First-principles data

When FE o-phase HfO2 (Pca2_1) containing substitutional La (12.5% of cations, filling adjacent bc cation planes in turn) and compensating O vacancies (3.12% of O sites) (free of stress, Hf28La4O62 per cell, easiest unconstrained route found for 180° polarization switching in 32 formula units) is calculated with DFT (PBEsol) (remark: not checked against measurements), the switching barrier is 52.7 meV per formula unit. When polar orthorhombic (Pca21) Hf0.5Zr0.5O2 with Ga on 12.5% of the cation sites and compensating vacancies on 3.12% of the O sites ((001) film at +2% biaxial strain, one quasi-random Hf14Zr14Ga4O62 cell, lowest unconstrained path found for polarization reversal in 32 formula units) is calculated with HSE06 on r2SCAN+rVV10 geometries (remark: not checked against measurements; the polar phase is strongly distorted), the switching barrier is 61.3 meV per formula unit.